Computed values

| crystal | symmetry | system | method | remark | ¹⁷O isotropic hyperfine coupling constant [MHz] | ¹⁷O anisotropic HFCC A_aniso (A∥ = A_iso + 2A_aniso) [MHz] | eQV_zz/h at the ¹⁷O nucleus [MHz] | quadrupole asymmetry parameter | N↑ − N↓ in the atom's Voronoi cell [electrons] | integrated s spin density inside the atomic PAW sphere [electrons] |
|---|---|---|---|---|---|---|---|---|---|---|
| orthorhombic HfO2 | #29 | F_O-Mg_Hf pair, charge 0, spin 1/2, on the O site with 3 Hf at a mean 2.10 Å, about C1 symmetry, nucleus: O with 1 Mg at 2.10 Å and 2 Hf at 2.24 to 2.27 Å, with the most spin | DFT-HSE06 | this charge is never the stable one; the electron may be partly the host's own | -47.0 | -126 | -14.4 | 0.06 | 0.847 | 0.012 |